Simulation summary

crystal & space group & system & method & remark & result \\
\hline
NbWMoS6 & P3m1 & - & GFN1-xTB (tight binding) & doubtful: it relaxed to a cell whose proportions differ from the given one's by over 8%; without LO-TO splitting & highest-frequency Γ mode without LO–TO splitting 438 cm⁻¹ \\
TiIr2 & Fd-3m & - & GGA-PBEsol & without LO-TO splitting & highest-frequency Γ mode without LO–TO splitting 293 cm⁻¹ \\
Mg2NiAl & P63/mmc & - & r²SCAN & - & theoretical energy band gap 0.00 eV \\
LaYSbBi & R3m & -1% uniaxial deformation along [11-20] & HSE & - & volume per atom 32.9 A^3/atom \\